r2SCAN meta-GGA run on Cu in Fm-3m, cubic, cleavage fracture along a (111) sheet of O_i defects, 4.52 O atoms/nm² (1 per 4 primitive surface cells), charge-neutral supercell, cleaved between atomic layers 2.06 Å apart (remark: not checked against measurements) finished: segregation energy per O atom from the bulk to the relaxed fracture surface (negative for an embrittler) = -1.92 eV, relaxed (W_sep − W_sep,pure)/W_sep,pure = -44.3 %, relaxed work of separation W_sep (both surfaces combined) = 1.75 J/m2
r²SCAN+rVV10 on r²SCAN geometries run on Ru in P63/mmc, hexagonal, cleavage fracture along a (0001) sheet of O_i defects, 3.95 O atoms/nm² (1 per 4 primitive surface cells), charge-neutral supercell, cleaved between atomic layers 2.13 Å apart (remark: not checked against measurements) finished: segregation energy per O atom from the bulk to the relaxed fracture surface (negative for an embrittler) = -4.08 eV, relaxed (W_sep − W_sep,pure)/W_sep,pure = -39.5 %, relaxed work of separation W_sep (both surfaces combined) = 3.95 J/m2